## BaSbO2At (Cmcm)
r2SCAN+rVV10 results
heat of formation: -2.02 eV/atom

## Sr2CaMg (I4/mmm)
r2SCAN meta-GGA results
heat of formation: -0.01 eV/atom